Calculated properties

vdW-DF-cx run on Hf4CuZn in P4/mmm finished: N(E) within ~0.4 eV of EF = 0.709 states/eV per atom
MS0 run on Sc4Si3 in I-43d, neutral Si vacancy, 28-atom cell finished: N(E) within ~0.4 eV of EF = 0.639 states/eV per atom
HSEsol run on MgHfNi4 in F-43m, neutral point defect Ni_Mg, calculated in a cell of 24 atoms finished: N(E) within ~0.4 eV of EF = 0.454 states/eV per atom
HSE06 hybrid DFT run on In3Al2N3As2 in Cm, neutral point defect Vac_N (site 2 of 3), calculated in a cell of 30 atoms finished: N(E) within ~0.4 eV of EF = 0.154 states/eV per atom
r2SCAN meta-GGA run on Ti2As in P31m, point defect Mo_Ti (11-fold site), 1-in-18 replacement finished: N(E) within ~0.4 eV of EF = 0.791 states/eV per atom
DFT (PBEsol) run on Ta2NbW5 in P2/m, point defect Hf_Ta (next to 2 Nb, 2 Ta and 4 W), 12.5% Hf doping finished: N(E) within ~0.4 eV of EF = 0.586 states/eV per atom
WC run on SrFe2PAs in I4mm finished: N(E) within ~0.4 eV of EF = 0.677 states/eV per atom
HSE06 hybrid DFT run on Sc4BiS2 in P2_1/m, point defect Sn_Bi, 1-in-4 replacement finished: N(E) within ~0.4 eV of EF = 0.415 states/eV per atom